Simulation summary

crystal & symmetry & case & method & remark & result \\
\hline
ZrC & Fm-3m & In on C's site & DFT-r2SCAN & not checked against measurements & In impurity formation energy, referenced to bulk In and diamond 5.75 eV \\
Cl-terminated Si(111) (one Cl per surface Si atom) & - & etch step (*Si)3SiCl + H2O(g) → (*Si)2SiCl(OH) + *SiH (H2O breaking the Si-Si back bond), 1.15 nm² cell & HSE06-D3(BJ)//r²SCAN+rVV10 with a CCSD(T) cluster correction & not checked against measurements & E$_{ads}$ of the reactant (negative if bound) -0.09 eV; energy of the product state with respect to the non-interacting reactants 0.50 eV \\